the gas-phase oxidative addition Pt(CH3)2 + N2H4 → Pt(CH3)2(NH2)2 by ωB97M-V//ωB97X-D3(BJ) (remark: spin-contaminated) => Eckart tunnelling correction κ for the highest-energy TS at 100 °C 1.2, Eckart tunnelling correction κ for the highest-energy TS at 200 °C 1.1, Eckart tunnelling correction κ for the highest-energy TS at 300 °C 1.1, Eckart tunnelling correction κ for the highest-energy TS at 400 °C 1.1
Ti(CH₃)Cl₃ + SiH₄ → Ti(SiH₃)(CH₃)Cl₂ + HCl (silylation, gas phase) by ωB97M-V//ωB97X-D3(BJ) => Eckart tunnelling correction κ for the highest-energy TS at 100 °C 1.1, Eckart tunnelling correction κ for the highest-energy TS at 200 °C 1.1, Eckart tunnelling correction κ for the highest-energy TS at 300 °C 1, Eckart tunnelling correction κ for the highest-energy TS at 400 °C 1